Computed values

Compound	Symmetry	System	Method	Remark	Result
4H-silicon carbide	P63mc, #186	Er on the Si site, 1×10²⁰ cm⁻³ defects of charge -1 on quasi-cubic Si sites of the 4H lattice, mean over crystal directions, ignoring scattering by free carriers	PBEsol (partly with r²SCAN force constants) + T-matrix and Boltzmann transport	the same calculation in r2SCAN missed its lab check on dopants that give free carriers; from a small supercell, whose images affect the defect strongly	lattice thermal conductivity at 300 K (with only the defect's mass change) 140 W/(m K)
aluminum nitride	-	B on the N site, q = +4, B relaxed off-site to a vacancy–interstitial-like geometry, no electron–phonon scattering, defect density 1e20 cm⁻³, isotropic average	HSE06 (partly with r²SCAN force constants) + T-matrix and Boltzmann transport	the same calculation in r2SCAN missed its lab check on dopants that give free carriers; the defect's scattering is probably a little low	lattice thermal conductivity at 300 K (with only the defect's force-constant change) 120 W/(m K)
carbon	Fd-3m, #227	F on a lattice site, charge state q = 0, spin S = 1/2	PBEsol (partly with r²SCAN force constants) + T-matrix and Boltzmann transport	the same calculation in r2SCAN missed its lab check; leaves out scattering by the defect's spin or reorientation; from a small supercell, whose images affect the defect strongly	lattice thermal conductivity at 300 K (1e17 defects/cm³) 2300 W/(m K); lattice thermal conductivity at 300 K (1e18 defects/cm³) 2170 W/(m K); lattice thermal conductivity at 300 K (1e19 defects/cm³) 1520 W/(m K); lattice thermal conductivity at 300 K (1e20 defects/cm³) 623 W/(m K); lattice thermal conductivity at 300 K (1e21 defects/cm³) 218 W/(m K)
indium gallium zinc oxide	R3m, #160	Al on the Ga site, ordered structure, neutral defects, concentration 1 × 10²⁰ cm⁻³, directionally averaged	PBEsol (partly with r²SCAN force constants) + T-matrix and Boltzmann transport	the same calculation in r2SCAN missed its lab check; the real, disordered material conducts heat much less well	lattice thermal conductivity at 300 K (with only the defect's mass change) 22.7 W/(m K); lattice thermal conductivity at 300 K (with only the defect's force-constant change) 23.0 W/(m K)
β-silicon nitride	P63/m, #176	Fe on the Si site, q = -2, 4 unpaired e⁻, directional avg., excl. free-carrier scattering	PBEsol (partly with r²SCAN force constants) + T-matrix and Boltzmann transport	the same calculation in r2SCAN missed its lab check on dopants that give free carriers; the defect's scattering is probably a little low; leaves out scattering by the defect's spin or reorientation; may not be converged in the phonon mesh; rough, as it's largely extrapolated to long waves; this method makes the pure crystal's conductivity far too high; sensitive to a small gap between the defect's levels	lattice thermal conductivity at 300 K (1e21 defects/cm³) 22.0 W/(m K)